crystal & symmetry & case & measured & method & formation energy [eV per atom] \\
\hline
Ga$_{23}$Sn$_{6}$IrO$_{48}$ & No. 1 & - & - & r2SCANh & -1.99 \\
Zr$_{4}$Pd$_{3}$CuSn$_{4}$ & No. 215 & - & - & r2SCAN & -0.72 \\
Sr10O4(AsO3)3(AsO4) & P1 & - & - & HSE06 & -2.39 \\
BiZnAsO$_{6}$ & No. 163 & - & - & r2SCAN & -1.17 \\
ThSe & No. 109 & - & - & r2SCAN+rVV10 & -1.62 \\
TiPtB & No. 164 & - & - & r2SCAN & -0.87 \\
Ba$_{3}$PtZrS$_{6}$ & No. 9 & - & - & r2SCAN & -1.92 \\
Ta2NbHg & P4/nmm & - & - & r2SCAN & 0.09 \\
PtRuSbTe$_{3}$ & No. 4 & - & - & r2SCAN+rVV10 & -0.36 \\
LiGeSe2 & P21/c & - & - & r2SCAN+D4 & -0.70 \\
CsLaTaNbO7 & Pc & - & - & r2SCAN & -3.17 \\
Ni$_{2}$SiP & No. 61 & - & - & r2SCAN & -0.46 \\
CsCl-type LiPd & - & - & - & r2SCAN & -0.39 \\
LaHf$_{2}$N$_{4}$ & No. 62 & - & - & r2SCAN & -1.59 \\
TaGa$_{3}$ & No. 139 & - & - & r2SCAN & -0.20 \\
Zr$_{5}$C$_{2}$Te$_{3}$ & No. 187 & spin polarization neglected & - & r2SCAN & -1.03 \\
Ga$_{20}$Sn$_{5}$O$_{39}$Te & No. 8 & - & - & r2SCANh & -1.97 \\
Sc2ZrC & R-3m & - & - & r2SCAN & -0.32 \\
AlSbO$_{4}$ & No. 109 & - & - & r2SCAN+rVV10 & -2.38 \\
Cd$_{2}$PCl & No. 122 & - & - & HSE06+D3 & -0.47 \\
RbBaZnIO$_{6}$ & No. 216 & - & - & r2SCAN & -1.49 \\
Ac$_{2}$MgSiN$_{4}$ & No. 11 & - & - & r2SCAN & -1.36 \\
Ba6BiAl(BO3)6 & R-3 & - & - & r2SCAN+rVV10 & -2.95 \\
alpha-Se$_{4}$N$_{4}$ & - & - & NSe (phase not stated): formation enthalpy 42.3 kcal/mol (298 K) & r2SCAN+rVV10 & 0.81 \\